| crystal | case | method | remark | log10 of the prefactor of the reaction from the adsorbed state in s⁻¹ (250 °C) | log10 of the rate constant of the reaction from the adsorbed state in s⁻¹ (250 °C) |
|---|---|---|---|---|---|
| amorphous SiO2 with 4.1 OH per 100 Å² of surface | reaction [C4H12NSi]* + Mo(C6H6)2 → [C4H12NSi]Mo(C6H6)* + C6H6 at a full inhibitor layer of bis(dimethylamino)dimethylsilane (bound by SiMe2(NMe2)2 + H* → SiC4H12N* + C2H7N; 2.1 per nm²), less one molecule per cell,, surface cell area 1.45 nm², p = 10 Pa | transition-state theory on r2SCAN+rVV10 | not checked against measurements; from a constrained structure, not a true saddle; one patch of a glass that a learned potential made; the reference layer relaxed to a lower form; the slab has a lower form; with estimated vibrations | 12.0 | -12.9 |
| β-phase Si3N4(0001) covered by 6.0 OH and 6.0 NH per nm² | reaction N-H* + Hf(NMe2)4 → N-Hf(NMe2)3* + HNMe2 (Hf(NMe2)4 = tetrakis(dimethylamido)hafnium) at a full inhibitor layer of (dimethylamino)trimethylsilane (bound by SiMe3(NMe2) + H* → SiC3H9* + C2H7N; 2.0 per nm²), surface cell area 1.50 nm², p = 10 Pa | transition-state theory on r2SCAN+rVV10 | not checked against measurements; from a constrained structure, not a true saddle; the slab has a lower form; with estimated vibrations | 12.4 | -42.2 |
| clean Ru(0001) | reaction HfCl4 → HfCl3* + Cl* at a full inhibitor layer of methanesulfonic acid (bound by MeSO3H → CH3SO3* + ½ H2; 5.7 per nm²), surface cell area 1.57 nm², p = 10 Pa | transition-state theory on r2SCAN+rVV10 | not checked against measurements; from a constrained structure, not a true saddle; includes a rearrangement of the surface; the inhibitors move aside, over an unknown barrier; the top may be a constrained point on the way into the layer; with estimated vibrations | 13.5 | -2.1 |
| bare Mo(110) | reaction MoCp2H2 → C10H11Mo* + H* (by C-H scission; MoCp2H2 = bis(cyclopentadienyl)dihydridomolybdenum) at a full inhibitor layer of butanethiol (bound by BuSH → C4H9S* + ½ H2; 5.9 per nm²), 1.54 nm² cell, gas at 10 Pa | transition-state theory on r2SCAN+rVV10 | not checked against measurements; a structure isn't fully relaxed; from a constrained structure, not a true saddle; the inhibitors move aside, over an unknown barrier; with estimated vibrations | 11.9 | -34.5 |